Calculated properties

According to hybrid DFT (HSE06), monoclinic CoCsHO10P3 (No. 5) has a theoretical energy gap of 3.0 eV.

At the DFT (r2SCAN) level, monoclinic Ba2Ga2Pd (No. 12) shows an interband ε2 at 0.5 eV of 58, an interband ε2 at 0.75 eV of 43, an interband ε2 at 1 eV of 25, an interband ε2 at 1.25 eV of 24, an interband ε2 at 1.5 eV of 18 and an interband ε2 at 2 eV of 11.

At the r2SCAN+U level, PbCu2(SeO3)2Br2 (Cmcm) shows a dNN(Se–O) of 1.71 angstrom, a dNN(Cu–O) of 1.94 angstrom, a dNN(Pb–O) of 2.75 angstrom and a dNN(Pb–Br) of 3.06 angstrom.

According to DFT (r2SCAN), monoclinic Fe5P4Ti3 (No. 6) has an elastic constant C11 of 296 GPa, an elastic constant C12 of 121 GPa, an elastic constant C13 of 74.9 GPa, an elastic constant C22 of 286 GPa, an elastic constant C23 of 121 GPa and an elastic constant C33 of 328 GPa.

According to r2SCAN shifted to the HSE06 gap, monoclinic N6Na3PaPu2 (No. 12) has a long-wavelength index of refraction of 3.84, an electronic part of the relative permittivity (εel) of 14.8, a refractive index at a wavelength of 589 nm of 2.62, a static electronic birefringence of 3.244, a Δn at 589 nm of 3.753 and an absorption threshold for vertical transitions at α = 1 μm⁻¹ of 1.37 eV.

At the r2SCAN+rVV10 shifted to the HSE06 gap level, monoclinic C8H8Cd2N16 (No. 14) shows a principal index of refraction at λ = 589 nm with vibration direction 3° from c of 1.73, an index of refraction along b at a wavelength of 589 nm of 1.88 and a refractive index at 589 nm nearly normal to the bc plane of 2.32.

At the DFT (r2SCAN) level, TlEuMo2O8 (Pbcn) shows a Tl-site Vzz of 5.40 ×10²¹ V/m², a quadrupole asymmetry parameter for thallium of 0.76, a Mo-site Vzz of -8.68 ×10²¹ V/m², a quadrupole asymmetry parameter for molybdenum of 0.34, a Mo NQCC (absolute value) of 4.62 MHz and a frequency of the uppermost Mo NQR line of 1.36 MHz.

According to DFT (r2SCAN), monoclinic Al9Pt3Sc2 (No. 15) has a dNN(Pt–Al) of 2.49 angstrom and a dNN(Sc–Al) of 2.95 angstrom.

According to DFT (r2SCAN), rhombohedral Mg2NiZn3 (No. 166) has a shear elastic modulus of 62.1 GPa, an elastic modulus (E) of 152 GPa, a Poisson ratio of 0.23, a density of 5.62 g/cc, a K of 93.1 GPa and an elastic anisotropy (universal index) of 0.16.

At the r2SCAN+rVV10 level, RbGd2CuSe4 (Cmcm) shows an average Bader volume of Rb of 25.8 Å^3, an average Bader volume of Gd of 17.5 Å^3, an average Bader volume of Cu of 14.7 Å^3 and an average Bader volume of Se of 34.0 Å^3.

At the DFT (r2SCAN) level, La2Zn5In (Cmcm) shows an average volume per atom of 22 Å^3/atom.

At the DFT (r2SCAN) level, tetragonal AlMnPt2 (No. 139) shows a magnetic moment per atom of 0.0 μ_B/atom.

According to DFT (r2SCAN), orthorhombic Ba3Rh2Sn2 (No. 57) has a heat of formation of -0.6 eV per atom.

At the r2SCAN shifted to the HSE06 gap + SOC level, rhombohedral AuBr2Rb (No. 166) shows a no(589 nm) of 1.56 and a refractive index for 589 nm light polarised parallel to the c-axis of 1.79.

According to r2SCAN + SOC, PdIn6Ga2O8 (Fm-3m) has a magnitude of the valence-band spin splitting of 0.00 meV, a valence-band spin-splitting constant of 0.00 eV Å, a spin-splitting energy ΔE (CB) of 0.00 meV and a spin-splitting coefficient α for conduction electrons of 0.00 eV Å.

According to DFT (r2SCAN), NiIr2Zn (C2/m) has a N_3d(EF) of Ni in states/(eV·Ni atom) of 0.89, a N_5d(EF) of Ir in states/(eV·Ir atom) of 0.91 and a N_3d(EF) of Zn in states/(eV·Zn atom) of 0.019.

At the hybrid DFT (HSE06) level, orthorhombic H4PdSr2 (No. 62) shows a theoretical energy gap of 2.5 eV.

At the DFT (r2SCAN) level, monoclinic CsLaO6Se2 (No. 15) shows an electron effective mass m* of 2.60 mₑ.

According to hybrid DFT (HSE06), triclinic C8H7CoNO5 (No. 2) has a theoretical energy gap of 3.6 eV.

At the DFT (r2SCAN) level, ScRu2Ga2 (P4/mbm) shows an interband ε2 at 3 eV of 9.7 and an interband ε2 at 5 eV of 12.

At the DFT (r2SCAN) level, tetragonal CuFeNi6 (No. 123) shows a real part of the dielectric function at 633 nm of -15 and an absorptive part ε2 of the complex permittivity for 633 nm light of 25.

According to DFT (r2SCAN), tetragonal Pd4SbSn3Sr2 (No. 115) has an antimony 5s occupation number per atom of 1.7, a mean energy of the filled antimony 5s states measured from the Fermi level of -9.67 eV, an antimony 5p occupation number per atom of 3.6 and a mean energy of the filled antimony 5p states measured from the Fermi level of -3.30 eV.

At the DFT (r2SCAN) level, hexagonal Cd2Ho (No. 191) shows an optical reflectivity R at 450 nm of 43 %, an optical reflectivity R at 550 nm of 47 %, an optical reflectivity R at 633 nm of 59 % and an optical reflectivity R at 650 nm of 60 %.

At the DFT (r2SCAN) level, orthorhombic Al4BaCaO8 (No. 44) shows a ratio of bulk to shear moduli (K/G) of 1.73, a longitudinal speed of sound of 6.73 km/s, a shear-wave speed cs of 3.84 km/s, an average acoustic velocity of 4.27 km/s, a TD of 539 K and a minimum lattice thermal conductivity κ_min of 1.4 W m⁻¹ K⁻¹.